Simulation summary

Q: What does HSEsol give for a Cd-for-Ga substitution (site 3 of 6) in a sheet of Ga₆SeS₅ (1 in 18) (remark: doubtful)?
A: The total spin magnetic moment of the cell is 1 μB.

Task: estimate the r2SCAN+rVV10 result for a Li-for-Ge substitution in rhombohedral GeBi₂Se₄ (R3m, rhombohedral) (1 in 4).
Answer: substitution energy -1.56 eV